Simulation summary

[DFT (r2SCAN)] K₂HfF₆ (P3̄m1): V/N = 15.6 Å3/atom
[a learned potential, which relaxed it where DFT didn't] Zr₃H₂ (P3̄m1): MLIP-optimized volume = 14.99 Å3/atom, formation energy E_f from a purely MLIP-based relaxation = -0.278 eV/atom, energy relative to competing phases after MLIP-only relaxation = 91 meV/atom
[DFT (r2SCAN)] α-NaHg: ΔE_f = -0.27 eV/atom [experiment: formation enthalpy -0.221 eV/atom (298 K)]
[DFT (r2SCAN)] Cs₂Sc₂Sn₃O₁₀ (C2/m): V/N = 14.8 Å3/atom
[r2SCAN+rVV10] NaLuSe₂ (R3̄m): theoretical band gap = 2.23 eV
[r2SCAN+U] Mn₂RhTiO₆ (P1): ΔE_f = -2.12 eV/atom
[DFT (r2SCAN)] LaCeAl2O6 (R32): V/N = 10.8 Å3/atom
[vdW-DF3-opt2] Hg₂PtI₆ (P1̄): magnetic moment per atom = 0.00 Bohr magnetons per atom
[DFT (r2SCAN)] ZrMnCoRh (F4̄3m): ΔE_f = -0.50 eV/atom
[DFT-PBE] GdLu₃S₆ (P2₁/m): magnetic moment per atom = 0.00 Bohr magnetons per atom
[DFT-PBE] FeCrO₃F₃ (C2/m): ΔE_f = -1.92 eV/atom
[DFT (r2SCAN)] MnPd₂ (Immm): magnetic moment per atom = 0.00 Bohr magnetons per atom
[r2SCAN+rVV10] Sb₂S₃ (P2₁): ΔE_f = -0.28 eV/atom [experiment: Sb2S3 (Pnma): formation enthalpy -36 kcal/mol (298 K)]
[DFT (r2SCAN)] TlAuBrCl (Ima2): ΔE_f = -0.66 eV/atom
[DFT-PBE] Li₂O (Pnma): theoretical density = 2.10 g/cc, formation energy ΔE_cp relative to the most competing phases = 87 meV/atom, crystal binding energy relative to isolated atoms = 3.87 eV/atom [experiment: Li2O (CaF2 type, Fm-3m): density 2.013 g/cm³; Li2O (cubic, Fm-3m): cohesive energy 4.0355 eV per atom (0 K)]
[r2SCAN+rVV10] Li₃AgGe (R3̄m): ΔE_f = -0.28 eV/atom
[r2SCAN linear response, Monte Carlo] K3Fe2Cl9 (C2), transition: Néel: Néel temperature from linear-response theory = 138 K
[r2SCAN+rVV10] RbTlBi2S4 (R-3m): theoretical density = 6.30 g/cc, formation energy ΔE_cp relative to the most competing phases = 0 meV/atom, crystal binding energy relative to isolated atoms = 3.29 eV/atom
[hybrid DFT (HSE06)] TlFe(SeO4)2 (P-3): theoretical band gap = 3.39 eV
[r2SCAN+rVV10] CsNbI6 (C2/c): magnetic moment per atom = 0.00 Bohr magnetons per atom
[hybrid DFT (HSE06)] Rb₂AgAuI₆ (P2₁): theoretical direct gap E_g^dir = 0.96 eV
[DFT (r2SCAN)] YB₃C (Cmmm): theoretical density = 3.91 g/cc, formation energy ΔE_cp relative to the most competing phases = 225 meV/atom, crystal binding energy relative to isolated atoms = 6.43 eV/atom, Fermi-level density of states = 0.19 per eV per atom
[DFT (r2SCAN)] B2 PdAl (Pm-3m), (211) surface: E_surf = 1.57 J/m^2
[DFT-PBE] Co2CrCl7 (Cmcm): V/N = 26.3 Å3/atom